DFT results

We ran r2SCAN+U on rhombohedral Fe-I boracite (Fe3B7O13I) and found that its heat of formation is -2.34 eV/atom.

When Sr2GaAsO6 (space group Fm-3m, cubic) is calculated with HSE, the calculated band gap is 2.00 eV.

When GeNF (space group Iba2, orthorhombic) is calculated with r2SCAN+rVV10, the heat of formation is -1.20 eV/atom.

We ran HSE on the cobalt vanadium oxide CoVO3 (space group Cmcm, orthorhombic) and found that its calculated Eg (direct) is 3.48 eV.

When the rubidium manganese titanium oxide RbMnTi2O6 (space group C2/m, monoclinic) is calculated with r2SCAN+U+rVV10, the maximum atomic magnetic moment μ_max is 3.27 μB, the μ_0M_s is 0.00 T and the energy of the lowest non-ferromagnetic order relative to the ferromagnetic state is -26 meV per magnetic atom.

When the vanadium chloride VCl3 (space group R-3c, rhombohedral) is calculated with r2SCAN+rVV10, the maximum atomic magnetic moment μ_max is 1.77 μB, the μ_0M_s is 0.28 T, the magnitude of the spin polarisation of the Fermi-level density of states is 100 % and the energy of the lowest non-ferromagnetic order relative to the ferromagnetic state is 27.7 meV per magnetic atom.

We ran r2SCANh on La3CuSiS7 (space group P6_3, hexagonal) and found that its calculated band gap is 2.64 eV.

We ran GGA-PBEsol on CrNbN (space group P4/nmm) and found that its heat of formation is -0.89 eV/atom.

When the iron osmium oxide FeOsO4 (space group I4_1md, tetragonal) is calculated with r2SCAN+U, the maximum atomic magnetic moment μ_max is 3.90 μB, the μ_0M_s is 0.00 T and the energy of the lowest non-ferromagnetic order relative to the ferromagnetic state is -109.9 meV per magnetic atom.

When KFe2P2 (space group I4/mmm) is calculated with r2SCAN+rVV10, the average volume per atom is 19.1 Å³ per atom.

When the sodium uranium nitride NaUN2 (space group I4_1/amd, tetragonal) is calculated with GGA-PBE, the ρ is 8.21 g/cm^3 and the atomisation energy per atom is 5.45 eV/atom.

When LaH2I (space group P-3m1, trigonal) is calculated with r²SCAN, the ε_elec from r2SCAN is 5.21.